HSE run on Sn2ZnPdSr [P4/nmm, No. 129] finished: theoretical band-gap energy = 0.00 eV
PBEsol+D3 run on stannite SnHgCu2Te4, bismuth incorporated on the tin sublattice, 1 out of 4 (remark: doubtful) finished: total magnetic moment per cell = 0.013 μB, highest spin moment of any atom = 0.001 μB
r2SCAN+D3(BJ) run on Pt4S2Se3Te3, ultrathin sheet (remark: doubtful) finished: CBM depth below vacuum = 4.13 eV
r²SCAN run on InCu2Rh [P4/mmm, No. 123], ruthenium incorporated on the rhodium sublattice, 1 out of 8 finished: a-axis length = 3.795 Å, c lattice constant = 3.942 Å, doped-site bond distance d_avg, averaged over the 12 nearest neighbours = 2.714 Å, per-atom volume change ΔV/V0 = 0.023 %
r2SCAN+rVV10 run on MnGeSe4 [P2/m, No. 10] finished: volume = 22.2 Å³/atom
r²SCAN run on Pt4Ni4Ge5Si3 [Cm], neutral Ge vacancy (site 3 of 4), 32-atom cell finished: DOS within ~0.4 eV of EF = 0.316 states/eV per atom
SevenNet-0 (machine-learned potential) run on AuPt2CaO6 [C2/m, No. 12], fluorine incorporated on the oxygen sublattice (3-fold site), 1 out of 18 finished: ΔE_sub = -0.58 eV
SevenNet-0 (machine-learned potential) run on Sn3Au8Ca3 [P-1, No. 2], neutral gold vacancy defect (10-fold site), 28-atom supercell, elemental reference states finished: formation enthalpy = 0.48 eV
r2SCAN0 run on AlInPSb [Cm, No. 8] finished: theoretical width of the largest electronic gap close to EF = 1.517 eV, theoretical HOMO-LUMO gap = 1.517 eV
GGA-PBEsol run on Ti3B2 [P4/mbm], neutral C interstitial, 30-atom cell finished: DOS within ~0.4 eV of EF = 0.850 states/eV per atom
GGA-PBEsol run on BaPtGa3 [I4mm], (100) surface, 13.4 Å film finished: surface formation energy = 0.93 J/m^2
GGA-PBEsol run on ZrRb2ClBr5 [I4mm, No. 107], neutral chlorine vacancy defect, simulation box of 36 atoms finished: total magnetic moment per cell = 1 μB, highest spin moment of any atom = 0.198 μB
HSE12 run on In2SeS(110) surface [Pmn21, No. 31], thickness t = 11.4 Å (remark: doubtful: it includes the strain energy of another functional's geometry) finished: surface formation energy = 0.70 J/m^2
r²SCAN run on Sn2InSe4 [I-42d, No. 122], neutral indium vacancy defect, 28-atom supercell, elemental reference states finished: formation enthalpy = 2.10 eV
BLYP run on SnPb2S3(010) surface [Pmmn, No. 59], thickness t = 6.2 Å finished: CBM depth below vacuum = 3.28 eV
PET-OMat-S (machine-learned potential) run on VZnInF6 [P312, No. 149] finished: softest optical mode frequency at q = 0 (negative if unstable) = 56.15 cm^-1
r²SCAN run on Cu6ScO8 [Fm-3m, No. 225] finished: a-axis length = 9.079 Å
r²SCAN run on Hf2Al [I4/mcm], (100) surface, 16.9 Å film finished: mean distance to the closest neighbouring atom = 2.762 Å, film thickness t from the outermost nuclear positions = 14.98 Å, minimum interatomic distance = 2.621 Å
GGA-PBEsol run on AgCa2TeO6 [P1, No. 1], neutral silver self-interstitial, simulation box of 30 atoms finished: maximum change in position of a host atom = 1.559 Å
GGA-PBEsol run on Sc5SiTe4 [I4/m] finished: elastic stiffness coefficient c33 = 178.5 GPa, elastic stiffness coefficient c44 = 26.99 GPa, Poisson's ratio νH in the Hill approximation = 0.270, polycrystalline P-wave velocity = 4.723 km s⁻¹, polycrystalline transverse sound velocity = 2.651 km s⁻¹, ΘD (elastic) = 306.3 K
GGA-PBEsol run on AlIn2CoIr2Ti3 [Amm2, No. 38] finished: ΔHf = -0.57 eV atom⁻¹
DFT-LDA run on SnV8(101) surface [I4/mmm, No. 139], thickness t = 5.8 Å (remark: doubtful: it includes the strain energy of another functional's geometry) finished: surface formation energy = 2.67 J/m^2
GGA-PBEsol run on Si7C4Ge3 [R3, No. 146], neutral silicon vacancy defect (next to 1 C), 42-atom supercell, elemental reference states finished: formation enthalpy = 2.01 eV
r²SCAN run on ZnBa2O2Cl2 [C2/m, No. 12], neutral oxygen vacancy defect, 28-atom supercell, elemental reference states finished: formation enthalpy = 4.56 eV
BEEF-vdW run on Al11In12GeP20Sb4 [P3m1, No. 156] finished: DOS within ~0.4 eV of EF = 0.085 states/eV per atom
r²SCAN run on PtPd3Zr4Ge4 [Pm, No. 6] finished: volume = 17.1 Å³/atom
r²SCAN run on Ti4Nb4Si5Ge3 [Pm], As substituting for Si (site 3 of 5), 1 in 10 finished: a-axis length = 8.944 Å, lattice parameter b = 3.559 Å, c lattice constant = 8.907 Å, per-atom volume change ΔV/V0 = 1.184 %
r²SCAN run on Pb7S5Se2 [P-1, No. 2], neutral lead self-interstitial, simulation box of 28 atoms finished: maximum change in position of a host atom = 1.460 Å
GGA-PBEsol run on MnCuIn2S4 [I-42m, No. 121], aluminum incorporated on the manganese sublattice, 1 out of 4 finished: DOS within ~0.4 eV of EF = 0.357 states/eV per atom, spin polarisation in the vicinity of the Fermi level = -42.04 %, total magnetic moment per cell = 11.6 μB, highest spin moment of any atom = 3.703 μB
HSE run on Lu2ZrTiO7 [Imma] finished: median optical transition energy E_med = 9.607 eV
AM05 run on MgC2O4 [P21/c], neutral O vacancy (2-fold site), 28-atom cell, from the pure elements (remark: doubtful: it includes the strain energy of another functional's geometry) finished: formation enthalpy = 4.83 eV
GGA-PBEsol run on BaYBi [I4/mmm], (100) surface, 9.8 Å film finished: theoretical band-gap energy = 0.00 eV